Within rev-vdW-DF2, CCCH2CH2CH(C)O_ads on iridium (100) is found to have a net adsorbate charge (Bader partitioning of the electron density) of -1.09 e, a work-function difference between the surface with and without the adsorbate, one adsorbate per 1.19 nm² of -0.68 eV and a highest adsorbate normal-mode frequency (harmonic approximation) of 2993 1/cm. hydrogen interstitial defect in a-In-Sn-O, In/Sn = 1/1 (site average) was studied in DD-PBE0 (remark: a learned potential made the glass; not checked against measurements; some of its traps are shallow in r2SCAN, and may ionise in a larger cell), where its formation energy difference ΔEf (OH adjacent to two trapped electrons − hydride, q = -1) equals -1.14 eV. Ca substituting for La in rhombohedral AlLaO3 (most favourable atomic arrangement for each defect charge) was studied in DD-r²SCAN (remark: rough, as the host's stress is far from linear; not checked against measurements), where its minimum eigenvalue of the elastic dipole tensor P(q = -1), electron chemical potential at the VBM (positive for a defect that expands the host) equals -2.8 eV, its middle principal elastic dipole moment at charge -1, Fermi level at VBM (sign convention: positive expands the crystal) equals -2.8 eV and its largest principal value of the elastic dipole tensor in charge state -1 with the Fermi level at the VBM (positive for lattice expansion) equals -2.3 eV. Within optB88-vdW//rev-vdW-DF2, adsorbed Al(C2H5)3 on IrAl(110) (mixed Al/Ir termination, C2H5 precoverage 3.9 nm⁻²) (simulation cell of 1.02 nm² in the surface plane) (remark: the same calculation in rev-vdW-DF2 missed its lab check on clean surfaces; an adsorbed state may be short-lived; it may split as it lands) is found to have an E_ads (negative if bound) of -1.17 eV. A Zn atom (bonded to 4 O; 3.33 Å from the defect) at an O vacancy (charge +2; the missing O was bonded to 1 In, 1 Ga and 1 Zn; nearest metals In at 2.2 Å, Ga at 2.3 Å, Zn at 2.4 Å, Zn at 3.2 Å and Zn at 3.3 Å) in amorphous In-Ga-Zn oxide (In:Ga:Zn = 1:1:2) was studied in LAK on r²SCAN geometries (remark: such values missed their lab check; a learned potential made the glass), where its ⁶⁷Zn C_Q equals -12.9 MHz. Within DFT (r2SCAN), AlNTi2 (P63/mmc, #194) (Mₙ₊₁AXₙ structure, (0001) plane sheared along [1-100], remaining stresses relaxed to zero) is found to have a shortest interatomic distance d(Ti–Al) at the highest stress for pairs that were neighbours before straining of 2.73 Å, a maximum Ti–Al bond length at peak stress (bonds as defined in the unstrained crystal) of 3.20 Å, a shortest interatomic distance d(Ti–N) at the highest stress for pairs that were neighbours before straining of 2.02 Å, a maximum Ti–N bond length at peak stress (bonds as defined in the unstrained crystal) of 2.12 Å, a shortest interatomic distance d(Al–Al) at the highest stress for pairs that were neighbours before straining of 2.96 Å and a max. Al-Al interatomic distance at max. stress (zero-strain neighbor list) of 2.98 Å. Within rev-vdW-DF2, the reaction (CH3)3CNH2* → (CH3)3CNH* + H* on Mo(110) precovered with 3.6 N(CH3)2 per nm² (1.12 nm² cell) (remark: the layer rearranges into a higher form than its reference, and a lower one may exist) is found to have a breaking N-H bond distance at the TS of 1.36 Å, a magnitude of the TS imaginary frequency with the slab atoms held fixed of 1316 1/cm, a net QTAIM charge on the adsorbate in the transition state of -0.38 e and a zero-point energy correction to the forward activation energy of -0.21 eV. Within hybrid DFT (HSE06), a defect pair of Al substituting for Ge and Ga substituting for Ge in rutile GeO2 (charge 0, spin 1, about Cs symmetry, nucleus: O with 2 Ge at 1.86 to 1.88 Å and 1 Al at 1.87 Å, 2.62 Å from the atom with the most spin, mean of 2 alike) is found to have a ¹⁷O principal hyperfine coupling constant (smallest in magnitude) of 0.63 MHz, an intermediate-magnitude principal value of the ¹⁷O hyperfine tensor of 0.70 MHz, a ¹⁷O A-tensor eigenvalue of largest magnitude of -7.40 MHz and a core-polarization contribution to the ¹⁷O isotropic hyperfine coupling constant of 2.12 MHz. Within DFT (r2SCAN), Mo3Al (Pm-3n) (Cr3Si-type structure, in tension along [111], other stresses relaxed) is found to have a lateral strain normal to both the tensile axis and [1-10] at 15% elongation of -3.6 %, a lateral strain normal to both the tensile axis and [1-10] at 17.5% elongation of -4.1 %, a lateral strain normal to both the tensile axis and [1-10] at 20% elongation of -4.7 %, a lateral strain normal to both the tensile axis and [1-10] at 22.5% elongation of -5.2 % and a lateral strain normal to both the tensile axis and [1-10] at 25% elongation of -5.8 %. An O atom (bonded to 2 Ga and 1 Zn; 3.81 Å from the defect) at interstitial H (charge -1; as a hydroxyl; nearest metals Ga at 2.4 Å, Zn at 2.5 Å, Ga at 2.7 Å, Zn at 2.8 Å and Ga at 2.9 Å) in amorphous Ga-Zn oxide (Ga:Zn = 2:1) was studied in HSE06 on r²SCAN geometries (remark: such values missed their lab check; a learned potential made the glass; metals trap two of the electrons; includes a lasting rearrangement of the glass), where its oxygen-17 quadrupolar coupling C_Q equals 4.93 MHz. Within HSE06 on r²SCAN geometries, an O atom (bonded to 3 Ga; 2.55 Å from the defect) at interstitial H (charge -1; as H on metal; nearest metals Zn at 1.6 Å, Ga at 1.8 Å, Ga at 2.4 Å, Ga at 2.8 Å and Ga at 2.9 Å) in amorphous In-Ga-Zn-O (In:Ga:Zn = 1:4:1) (remark: such values missed their lab check; a learned potential made the glass; usually not the lowest form at this charge; includes a lasting rearrangement of the glass) is found to have an oxygen-17 quadrupolar coupling C_Q of 6.59 MHz. An O atom (bonded to 1 In and 2 Ga; 3.26 Å from the defect) at an O vacancy with one H 3.6 Å away (charge -1; as H on metal; the missing O was bonded to 1 Ga and 3 Zn; the metals nearest to the vacant site are Zn at 1.2 Å, Ga at 1.6 Å, Zn at 2.4 Å, Ga at 3.0 Å and Ga at 3.5 Å) in amorphous In-Ga-Zn-O (In:Ga:Zn = 1:3:2) was studied in LAK on r²SCAN geometries (remark: such values missed their lab check; a learned potential made the glass; metals trap two of the electrons, and in HSE06 such forms are almost never as stable as charge +1), where its oxygen-17 quadrupolar coupling C_Q equals 5.25 MHz. Within HSE06 on r²SCAN geometries, an O atom (bonded to 1 In, 1 Ga and 2 Zn; to 1 In and 2 Zn without the defect; 2.61 Å from the defect) at interstitial H (charge -1; as H on metal; nearest metals Zn at 1.6 Å, Zn at 1.7 Å, Ga at 2.5 Å, Zn at 2.5 Å and Ga at 3.0 Å) in amorphous In-Ga-Zn-O (In:Ga:Zn = 2:1:3) (remark: such values missed their lab check; a learned potential made the glass; usually not the lowest form at this charge) is found to have an oxygen-17 quadrupolar coupling C_Q of -2.18 MHz. Zn2SnO4 (P4122) containing 7.7×10²⁰ cm⁻³ substitutional H on O sites (1.56% site fraction) (periodic dopant array (neutral), site among 3 Zn and 1 Sn, lattice not relaxed for doping (undoped r2SCAN), site symmetry 1, without SOC) was studied in TASK on r²SCAN geometries (remark: not checked against measurements), where its rigid-band Fermi level above the CBM of the pristine host at the same electron density equals 0.888 eV and its density of states at the Fermi energy for a rigid-band model of the pristine host with equal electron density equals 1.6e+21 per eV per cm³. two α-In2Se3-type In2S3 layers, the upper one fourfold side up and the lower one fourfold side down, sliding from AbBcA BaCcB to AbBcA CbAaC stacking (in-plane lattice strained -2% along both axes, site letters run upward, cations lowercase and anions uppercase) was studied in DFT-LDA (remark: not checked against measurements), where its C11 (2D, monolayer) equals 92.4 N/m and its C12 (2D, monolayer) equals 40.2 N/m. Within DD-PBE0 on HSE06 geometries, a defect pair of La substituting for Hf and W substituting for Hf in monoclinic HfO2 (charge -1, spin 1, about C1 symmetry, nucleus: Hf with 7 O at 1.98 to 2.35 Å, 3.46 Å from the atom with the most spin) is found to have a Voronoi spin population of the atom of 0.013 electrons.